Computed values

Compound, Symmetry, System, Method, Result
lead selenide, -, "ultrathin sheet, +2.4% equibiaxial in-plane strain", PBEsol, harmonic mean of the directional hole effective masses 0.138 m_e; elastic strain energy 13.05 meV/atom; avg. in-plane σ2D (tension > 0) 1.737 N/m
GeO₆Si₂, "C2, No. 5", +1% [001] uniaxial strain, PET-OMAD-S (machine-learned potential), volume per atom 13.2 Å³ per atom
MgNi₂P, "Pnma, No. 62", +0.5% [001] uniaxial strain, PBE, "near-Fermi-level density of states (DOS, window half-width ≈ 0.4 eV) 0.385 states/eV per atom"
Pb3Zr2TiO9, Pm, -, LDA+U, volume per atom 13.5 Å³ per atom